LaY₂Co₂B₂O₃ (I4/mmm, no. 139), +0.5% (001) biaxial strain / r2SCAN / lattice constant a: 3.542 Å / unit-cell edge length c: 20.20 Å / density: 6.608 g/cm³ / ⟨d_NN⟩: 2.065 Å / shortest Y–neighbor distance in the first coordination shell: 2.543 Å / largest Y–ligand distance in the first coordination shell: 2.843 Å